Simulation summary

According to ωB97M-V//ωB97X-D3(BJ), the gas-phase dissociative electron attachment e⁻ + Al(hfac) → Al + hfac⁻ (hfac: hexafluoroacetylacetonato) (remark: not checked against measurements) has a thermochemical threshold energy at 0 K of 1.34 eV.
At the r2SCAN + Boltzmann transport with a constant relaxation time level, Zr<sub>5</sub>Al<sub>3</sub>C [P6<sub>3</sub>/mcm] (r2SCAN structure) (remark: this method missed its lab check on Hall coefficients for a constant mean free path; so anisotropic that a polycrystal's value can lie far from the mean) shows an ordinary weak-field Hall coefficient at 295 K (negative if electron-like) (field along a) of -4.36 ×10⁻¹⁰ m³/C, an ordinary weak-field Hall coefficient at 295 K (negative if electron-like) (field along c) of 11.9 ×10⁻¹⁰ m³/C and an ordinary weak-field Hall coefficient at 295 K (negative if electron-like) (averaged over directions) of 1.07 ×10⁻¹⁰ m³/C.
At the rev-vdW-DF2 level, an ordered monolayer of the carboxylic acid C11H5F17O2 (R-COOH → RCOO* + ½ H2, R = 1H,1H,2H,2H-perfluorodecyl) on bare (111)-oriented copper surface (3.04 molecules per nm², 1 per cell) shows a number of gauche bonds in the tails of 0 per cell, a mean number of bonds to the surface of 2 per molecule and a mean bond length from the molecule's O to the surface's Cu of 2.00 Å.
According to GGA-PBEsol, monoclinic (P21/c) Hf0.5Zr0.5O2 with Al on 6.25% of the cation sites and Ta on 6.25% of the cation sites (stress-free, one quasi-random Hf14Zr14Al2Ta2O64 cell) (remark: not checked against measurements) has a shortest edge of the pseudocubic cell of 5.084 Å, a middle edge of the pseudocubic cell of 5.140 Å and a longest edge of the pseudocubic cell of 5.282 Å.
At the B2GP-PLYP-D3(BJ)//ωB97X-D3(BJ) level, the CFBr + I⁻ channel of DEA to gaseous CFBrI (remark: not checked against measurements) shows a thermochemical threshold energy at 0 K of -1.54 eV.
At the r2SCAN + Boltzmann transport with a constant mean free path level, Li<sub>4</sub>RhH<sub>5</sub> [I4/mmm] (r2SCAN structure) (remark: this method missed its lab check) shows an ordinary weak-field Hall coefficient at 295 K (negative if electron-like) (field along a) of -0.042 ×10⁻¹⁰ m³/C, an ordinary weak-field Hall coefficient at 295 K (negative if electron-like) (field along c) of -6.30 ×10⁻¹⁰ m³/C and an ordinary weak-field Hall coefficient at 295 K (negative if electron-like) (averaged over directions) of -2.13 ×10⁻¹⁰ m³/C.
At the HSE06 on r2SCAN geometries level, an O atom (bonded to 2 In, 1 Ga and 1 Zn at 1.94 to 2.32 Å) in amorphous InGaZnO<sub>4</sub> (a-InGaZnO<sub>4</sub>) (defect-free, quenched sample 1) (remark: such values missed their lab check; a learned potential made the glass) shows a quadrupole coupling C_Q of ¹⁷O of -3.33 MHz.
At the transition-state theory on ωB97M(2)//PBE0-D3(BJ) level, the gas-phase reaction GaH2(iPr) → GaH + C3H8 (remark: not checked against measurements) shows a log10 of the high-pressure rate constant in s⁻¹ (200 °C) of -12.7, a log10 of the high-pressure rate constant in s⁻¹ (300 °C) of -8.2 and a log10 of the high-pressure rate constant in s⁻¹ (400 °C) of -5.0.